Computed values

Formula; Space group; Case; Functional; Remark; Result
AlN (aluminum nitride); -; substitutional osmium on the aluminum site, charge +3, spin 1, about C3v symmetry, nucleus: N with 1 Os at 1.86 Å and 3 Al at 2.00 to 2.03 Å, 1.86 Å from the atom with the most spin, mean of 3 alike; DD-PBE0 on HSE06 geometries; -; "isotropic ¹⁴N hyperfine coupling a 0.28 MHz; axial ¹⁴N hyperfine coupling b (A∥ = a + 2b) -2.39 MHz; quadrupole coupling eQVzz/h of ¹⁴N 1.74 MHz; net spin on the atom (in its Voronoi cell) 0.140 electrons"
GaN (gallium nitride); -; substitutional palladium on the gallium site, charge -1, spin 1, about Cs symmetry, nucleus: N with 3 Ga at 1.90 to 1.91 Å and 1 Pd at 2.14 Å, 2.14 Å from the atom with the most spin; r2SCAN on HSE06 geometries; in a test radical the isotropic part was over 25% off the all-electron value; "isotropic ¹⁴N hyperfine coupling a 19.1 MHz; axial ¹⁴N hyperfine coupling b (A∥ = a + 2b) 5.42 MHz"
beta-Si3N4; -; substitutional iridium on the silicon site, charge -1, spin 1, about Cs symmetry, nucleus: N with 2 Si at 1.66 Å and 1 Ir at 2.03 Å, 2.03 Å from the atom with the most spin, mean of 2 alike; r2SCAN on HSE06 geometries; "the ground state is unsure; in a test radical the isotropic part was over 25% off the all-electron value"; "isotropic ¹⁴N hyperfine coupling a 8.92 MHz; axial ¹⁴N hyperfine coupling b (A∥ = a + 2b) 2.39 MHz"
BN; F-43m; beryllium-vacancy pair (Be_B–V_N), charge -1, spin 1/2, about Cs symmetry, nucleus: N with 4 B at 1.54 to 1.56 Å, 1.54 Å from the atom with the most spin, mean of 2 alike; HSE06 hybrid DFT; -; "isotropic ¹⁴N hyperfine coupling a 4.45 MHz; axial ¹⁴N hyperfine coupling b (A∥ = a + 2b) 1.33 MHz; quadrupole coupling eQVzz/h of ¹⁴N 0.18 MHz; field-gradient asymmetry η 0.34; net spin on the atom (in its Voronoi cell) 0.023 electrons; net s spin on the atom (in its PAW sphere) 0.001 electrons"
GaP (gallium phosphide); -; nitrogen-oxygen pair (N_P–O_P), charge 0, spin 1/2, about Cs symmetry, nucleus: N with 4 Ga at 2.02 to 2.05 Å, part of the defect, 2.05 Å from the atom with the most spin; PBEsol on HSE06 geometries; -; "isotropic ¹⁴N hyperfine coupling a 33.6 MHz; axial ¹⁴N hyperfine coupling b (A∥ = a + 2b) 2.67 MHz; quadrupole coupling eQVzz/h of ¹⁴N -0.29 MHz; net spin on the atom (in its Voronoi cell) 0.071 electrons"
Si2N2O; Cmc21; F on O's site next to N on O's site, charge +1, spin 1/2, about Cs symmetry, nucleus: N with 3 Si at 1.72 to 1.73 Å, 2.76 Å from the atom with the most spin, mean of 2 alike; DD-PBE0 on HSE06 geometries; -; "isotropic ¹⁴N hyperfine coupling a 2.21 MHz; axial ¹⁴N hyperfine coupling b (A∥ = a + 2b) 1.77 MHz; quadrupole coupling eQVzz/h of ¹⁴N -2.11 MHz; net spin on the atom (in its Voronoi cell) 0.027 electrons"
monoclinic HfO2; P2_1/c; nitrogen-niobium pair (N_O–Nb_Hf), charge +1, spin 1/2, on the O site with 3 Hf at a mean 2.08 Å, about C1 symmetry, nucleus: N with 1 Nb at 2.01 Å and 2 Hf at 2.17 to 2.23 Å, part of the defect and with the most spin; HSE06 hybrid DFT; this charge is never the stable one; "isotropic ¹⁴N hyperfine coupling a 19.0 MHz; axial ¹⁴N hyperfine coupling b (A∥ = a + 2b) 36.1 MHz; quadrupole coupling eQVzz/h of ¹⁴N 6.09 MHz; field-gradient asymmetry η 0.20; net spin on the atom (in its Voronoi cell) 0.834 electrons; net s spin on the atom (in its PAW sphere) 0.017 electrons"
alpha-Al2O3; -; nitrogen-zinc pair (N_O–Zn_Al), charge 0, spin 1, about C1 symmetry, nucleus: N with 3 Al at 1.90 to 2.23 Å and 1 Zn at 2.28 Å, part of the defect and with the most spin; r2SCAN on HSE06 geometries; in a test radical the isotropic part was over 25% off the all-electron value; "isotropic ¹⁴N hyperfine coupling a 37.8 MHz; axial ¹⁴N hyperfine coupling b (A∥ = a + 2b) -19.0 MHz"